First-principles data

Compound; Case; Theory; Remark; Result
Ru(0001) slab with an ordered (2×2) overlayer of O adatoms in threefold hcp positions (¼ monolayer); In atom (bonded to 3 Ru of the surface) of reacted InCl3 (split into In (on Ru) and 3 × Cl (on Ru)), coverage 0.99 per nm²; r2SCAN+rVV10; other products may be lower; "shortest In–Ru bond length to the surface 3.14 Å; d_max(In–Ru_surf) 3.15 Å; vertical offset Δz from the highest non-H atom of the pre-adsorption surface 1.6 Å"
electron-impact ion-pair formation from gas-phase WO(OH) yielding WO⁺ and OH⁻; -; B2GP-PLYP-D3(BJ)//ωB97X-D3(BJ); not checked against measurements; thermochemical threshold at 0 K 10.97 eV